HSE06 (relaxed in HSE06) run on defect of charge +2 consisting of holes self-trapped as a peroxide in a loosely packed amorphous InGaZnO₄ network of density 5.53 g/cm³, residing within a few Å of an O atom with states at the top of the valence band, original first shell: 2 Zn at 1.89 and 1.91 Å, 1 In at 2.13 Å (remark: a learned potential made the glass; not checked against measurements, and a related check on crystals missed; one site in one model) finished: effective correlation energy U = -0.04 eV
HSE06 (relaxed in HSE06) run on self-trapped holes (a peroxide at charge +2) in amorphous In-Ga-Zn oxide (In:Ga:Zn = 4:2:3), mean over sites at the top of the valence band (remark: a learned potential made the glass; not checked against measurements, and a related check on crystals missed) finished: effective correlation energy U = -0.46 eV
r2SCAN run on O interstitial in amorphous In-Ga-Zn-O (In:Ga:Zn = 4:1:1), at a site where it rests at charge 0 as a peroxide ion, with O bonded to In at 2.12 Å, Ga at 2.18 Å, and O bonded to Zn at 1.97 Å, In at 2.12 Å (remark: a learned potential made the glass; not checked against measurements, and a related check on crystals missed; a single hole may be bound too weakly; one site in one model; includes a lasting rearrangement of the glass; a lower form of another sort isn't counted) finished: effective correlation energy U = -0.35 eV
r2SCAN run on missing oxygen atom near the interface of o-Hf₀.₅Zr₀.₅O₂(100) on a-SiO₂, interface 2 + 1.8 Å into o-Hf₀.₅Zr₀.₅O₂, 1 hafnium + 2 zirconium neighbours (remark: one site in one model; the same calculation in HSE06 missed its lab check) finished: effective correlation energy U (charge 0) = 0.86 eV, effective correlation energy U (charge -1) = -0.06 eV
TASK run on threefold-coordinated C atom (Si_3≡C•) near the interface of SiO₂ on polar 4H-SiC faces, distance from interface 2 0.9 Å, within 4H-SiC, (000-1) C-face in contact with SiO₂ (remark: one site in one model; the same calculation in HSE06 failed its lab check) finished: effective correlation energy U (charge 0) = 1.78 eV
HSE06 run on interstitial H near the interface of Al2O3 on As-terminated In0.5Ga0.5As(001), in In₀.₅Ga₀.₅As, 1.3 Å from interface 2 (lower As-terminated In₀.₅Ga₀.₅As(001) face/Al₂O₃), bonded to 1 As for q = +1 and 1 As for q = -1 (remark: one site in one model; not converged with the cell's size; a charge may be bound only by the small cell; this method missed its lab check) finished: effective correlation energy U (charge 0) = -0.18 eV
r2SCAN run on a-In-Zn-O (In:Zn = 1:1) containing an O_i defect, at a site where it rests at charge 0 as a peroxide ion, with O bonded to Zn at 2.16 Å, In at 2.18 Å, In at 2.30 Å, and O bonded to Zn at 2.16 Å, In at 2.16 Å, In at 2.39 Å (remark: a learned potential made the glass; not checked against measurements, and a related check on crystals missed; a single hole may be bound too weakly; one site in one model; a lower form of another sort isn't counted) finished: effective correlation energy U = -0.80 eV
DD-PBE0 run on interstitial O in amorphous In-Zn oxide (In:Zn = 1:2), at a site where it rests at charge 0 as a peroxide ion, with O bonded to Zn at 2.00 Å, Zn at 2.07 Å, In at 2.24 Å, and O bonded to In at 2.19 Å, In at 2.51 Å (remark: a learned potential made the glass; not checked against measurements, and a related check on crystals missed; a single hole may be bound too weakly; one site in one model; a lower form of another sort isn't counted) finished: effective correlation energy U = -1.48 eV